{"formula": "CoSi2", "sg": "Fm-3m", "case": "interstitial Mn", "xc": "RPBE", "local magnetic moment of the Mn defect atom, positive when parallel to the cell's total moment [μB]": 1.79}